Computed values

Within r²SCAN ΔSCF on r²SCAN+rVV10 geometries, a surface O atom (bonded to H and Si; 0.4 Å below the surface's top heavy atom; one of 4 alike) of amorphous SiO2 with 4.1 OH per nm² (remark: its lab check passed, but had no case like this; one small patch, and a learned potential made the glass; the surface is metastable, as it has a lower form) is found to have an O 1s XPS binding energy on the vacuum scale with single-line experimental calibration of 538.92 eV, an O 1s binding energy shift relative to the substrate peak of 0.72 eV, an initial-state O 1s chemical shift referenced to the substrate signal of -0.10 eV and an O 1s XPS shift due to final-state effects, measured from the substrate's own peak of 0.82 eV.